Calculated properties

Crystal; Symmetry; System; Functional; Calculated minimum direct energy gap [eV]
YAlO3; Imma; uniaxial [100] strain of -3%, laterally clamped; DD-r2SCANH+SOC; 7.248